Simulation summary

S4 Sn1 Te1 (space group P2/m) by r²SCAN+D3(BJ) => lowest optical phonon at the zone centre (negative if imaginary) 58.72 cm⁻¹
Na1 O1 (space group P6_3/mmc), under an applied pressure of 1.5 GPa by r2SCAN => lowest optical phonon at the zone centre (negative if imaginary) 114.8 cm⁻¹, mean electronic relative permittivity 2.476, long-wavelength refractive index (mean over directions) 1.574, birefringence (extraordinary less ordinary index) 0.199
ordered In0.6Al0.4As (space group R3m) by PBEsol => lowest optical phonon at the zone centre (negative if imaginary) 32.93 cm⁻¹
rhombohedral KNbO3 (space group R3m), +1.5% uniaxial strain along [1-100], other dimensions held by PBEsol => lowest optical phonon at the zone centre (negative if imaginary) 163.9 cm⁻¹, mean electronic relative permittivity 5.408, long-wavelength refractive index (mean over directions) 2.325; vs measured: unstrained KNbO3 (Amm2): electronic permittivity = 4.5 (single crystal, at 1060 nm, square of refractive index at 1.06 um), refractive index = 2.3
Ga1 Si1 Ti1 (space group Cmcm), under an applied pressure of 12 GPa by PET-OMat-S (machine-learned potential) => lowest optical phonon at the zone centre (negative if imaginary) 119.5 cm⁻¹
Zr2CO (space group P4/mmm) by r2SCAN => lowest optical phonon at the zone centre (negative if imaginary) 186.2 cm⁻¹
Fe1 Zn2 (space group Cmcm) by r2SCAN => lowest optical phonon at the zone centre (negative if imaginary) 54.68 cm⁻¹
B1 Cu6 Y2 (space group Fm-3m) by SevenNet-l3i5 (machine-learned potential) => lowest optical phonon at the zone centre (negative if imaginary) -46.47 cm⁻¹
Ni1 P3 Si2 (space group Imm2), [100] axis strained uniaxially by +2% by r2SCAN => lowest optical phonon at the zone centre (negative if imaginary) 141.3 cm⁻¹
Cd1 Ga4 P4 Se1 (space group R3m), [0001] axis strained uniaxially by -0.5% by PBEsol => lowest optical phonon at the zone centre (negative if imaginary) 34.90 cm⁻¹
V2AlC MAX phase (space group P6_3/mmc), [11-20] axis strained uniaxially by -1% by r2SCAN => lowest optical phonon at the zone centre (negative if imaginary) 111.7 cm⁻¹
B1 Ba3 N3 (space group P4/mmm) by PET-MAD-S 1.6 (machine-learned potential) => lowest optical phonon at the zone centre (negative if imaginary) -51.72 cm⁻¹
brannerite-type CuV2O6 (space group C2/m) by r2SCAN (remark: doubtful: the cells may differ in a second way, such as a distortion that only some of them made, so their differences needn't come from the stated change) => lowest optical phonon at the zone centre (negative if imaginary) 118.9 cm⁻¹
Ca2 Cu2 Sn1 (space group Cmmm) by PBEsol => lowest optical phonon at the zone centre (negative if imaginary) 89.81 cm⁻¹
ordered GaP0.75As0.25 (space group Pmm2) by PBEsol => lowest optical phonon at the zone centre (negative if imaginary) 77.97 cm⁻¹, mean lattice thermal conductivity at 300 K 42.63 W/(m K), mean lattice thermal conductivity at 300 K with a single isotope of each element 44.15 W/(m K)
rhombohedral Bi (space group R-3m), [1-100] axis strained uniaxially by -1.5% by HSE12s => lowest optical phonon at the zone centre (negative if imaginary) 92.87 cm⁻¹